First-principles data

Within r²SCAN+rVV10, a C atom (in C2H5O2; bonded to H, 2 O and C) of reacted acetic acid (turned into C2H5O2 (with H from the slab, on Si)) on α-cristobalite-phase SiO2(101) with 4.9 surface Si-H species per nm² (adsorption density 0.61 nm⁻²) (remark: other products may be lower) is found to have a C–H bond length of 1.09 Å, a minimum bond distance r_min(C–O) of 1.40 Å, a largest bonded C–O distance of 1.43 Å, a bonded C–C distance of 1.51 Å and a height along the surface normal, measured from the adsorbate-free slab's topmost heavy atom of 2.1 Å.
Within r²SCAN+rVV10, a C atom (bonded to H, 2 C and Ru; one of 5 alike) of intact adsorbed RuCpEt(CO)2 on hydroxylated monoclinic HfO2(-111), with 2.3 terminal OH and 2.3 bridging OH per nm² (coverage 0.76 per nm²) is found to have a C–H bond length of 1.08 Å, a minimum bond distance r_min(C–C) of 1.42 Å, a length of the longest carbon–carbon bond of 1.43 Å, a C–Ru bond length of 2.29 Å and a height along the surface normal, measured from the adsorbate-free slab's topmost heavy atom of 3.9 Å.